crystal, symmetry, case, theory, remark, result
TaSn₄Se₁₀, #164, "Nb replacing Sn (site 2 of 2), 1 of 12 replaced", HSE06+D3(BJ), -, density of states N(E) averaged over approximately EF ± 0.4 eV 0.161 states/eV per atom
LaPdP, #194, "Ag replacing Pd, 1 of 8 replaced", r2SCAN-L, doubtful, density of states N(E) averaged over approximately EF ± 0.4 eV 0.525 states/eV per atom
Ca₃Mg₂Al, #10, "neutral Mg vacancy defect (next to 8 Ca and 6 Mg), supercell size: 48 atoms", HSEsol, -, density of states N(E) averaged over approximately EF ± 0.4 eV 0.572 states/eV per atom
Pd₁₄InSb, #123, "neutral Pd vacancy defect (site 4 of 5), supercell size: 32 atoms", hybrid DFT (HSE06), -, density of states N(E) averaged over approximately EF ± 0.4 eV 0.737 states/eV per atom
MnCoPdAu₆, #8, -, rVV10, -, density of states N(E) averaged over approximately EF ± 0.4 eV 0.591 states/eV per atom; degree of spin polarisation around EF -46.46 %; largest atomic spin magnetic moment 3.893 Bohr magnetons
Au₇Ag₂In₂, #12, -, DFT (LDA), -, density of states N(E) averaged over approximately EF ± 0.4 eV 0.306 states/eV per atom
TiPt₁₂Sn₃, #123, "neutral Pt vacancy defect (site 4 of 5), supercell size: 32 atoms", TM, -, density of states N(E) averaged over approximately EF ± 0.4 eV 0.355 states/eV per atom
Zr₂Ti₂VN₅, #166, "Hf replacing Zr, 1 of 8 replaced", r2SCAN+SOC, "doubtful: the cells may differ in a second way, such as a distortion that only some of them made, so their differences needn't come from the stated change", density of states N(E) averaged over approximately EF ± 0.4 eV 0.441 states/eV per atom
Sc2SnS4, P4/mmm, -, r2SCAN+rVV10, -, density of states N(E) averaged over approximately EF ± 0.4 eV 0.285 states/eV per atom
Sc₃TaPt₁₂, #123, "neutral O in an interstitial position, supercell size: 32 atoms", r2SCAN+D3(BJ), -, density of states N(E) averaged over approximately EF ± 0.4 eV 0.464 states/eV per atom
BaSrMg2Si2, P4mm, -, TM, -, density of states N(E) averaged over approximately EF ± 0.4 eV 0.171 states/eV per atom
Ti₂VGe₂, #127, "neutral antisite Ge on the vanadium sublattice, supercell size: 30 atoms", DFT (LDA), -, density of states N(E) averaged over approximately EF ± 0.4 eV 0.644 states/eV per atom
TaWS₄, #59, -, HISS, -, density of states N(E) averaged over approximately EF ± 0.4 eV 0.261 states/eV per atom
Rh2AgZn3, Cmmm, "neutral Ag vacancy, 24-atom cell", WC, -, density of states N(E) averaged over approximately EF ± 0.4 eV 0.280 states/eV per atom
Zr₄GaC, #124, -, OFR2, -, density of states N(E) averaged over approximately EF ± 0.4 eV 0.897 states/eV per atom
WPt₈, #139, -, rSCAN, -, density of states N(E) averaged over approximately EF ± 0.4 eV 0.820 states/eV per atom
HfZr₂Ti₄N₇, #160, -, rev-vdW-DF2, -, density of states N(E) averaged over approximately EF ± 0.4 eV 0.393 states/eV per atom
Ru₂Al₃, #139, "Ta replacing Ru, 1 of 10 replaced", optB86b-vdW, -, density of states N(E) averaged over approximately EF ± 0.4 eV 0.296 states/eV per atom
Hf₅NbB₄, #83, -, hybrid DFT (HSE06), -, density of states N(E) averaged over approximately EF ± 0.4 eV 0.590 states/eV per atom; mixing energy relative to Nb₃B₂ and Hf₃B₂ in the P4/mbm structure -5.599 meV per atom
Ca₂RuIrSn₄, #38, "Ag replacing Ir, 1 of 4 replaced", DFT (r2SCAN), -, density of states N(E) averaged over approximately EF ± 0.4 eV 0.427 states/eV per atom
ScHf₂Co₄Si₄, #12, "neutral antisite Hf on the Co sublattice, supercell size: 33 atoms", DFT (PBEsol), doubtful: it relaxed to a cell whose proportions differ from the given one's by over 8%, density of states N(E) averaged over approximately EF ± 0.4 eV 0.570 states/eV per atom
Ba₂CuZn₃Sn₄, #115, "neutral He in an interstitial position, supercell size: 30 atoms", DFT (PBEsol), -, density of states N(E) averaged over approximately EF ± 0.4 eV 0.310 states/eV per atom
V, Im-3m, "Co substituting for V, 1 in 32", DFT (r2SCAN), -, density of states N(E) averaged over approximately EF ± 0.4 eV 1.476 states/eV per atom
ordered BaMg₂Sn₁.₅Ge₀.₅, #115, "neutral Sn vacancy defect (4-fold site), supercell size: 30 atoms", DFT (PBEsol), -, density of states N(E) averaged over approximately EF ± 0.4 eV 0.299 states/eV per atom